Computed values

| formula | symmetry | method | E_inv (r2SCAN, negative for inverted bands) [eV] |
|---|---|---|---|
| HgGeTe | Pnma | r²SCAN with spin-orbit coupling | -0.69 |
| α-BaZn2As2 | Pnma | r²SCAN with spin-orbit coupling | 1.12 |